## Zn2Be4Se5Te in #156, +1% isotropic strain within the (0001) plane
DFT (PBEsol) results
energy relative to the unstrained cell: 1.724 meV/atom
mean in-plane stress, positive in tension: 1.459 GPa

## SnMg4O5 in #79
SOGGA results
formation energy: -2.26 eV per atom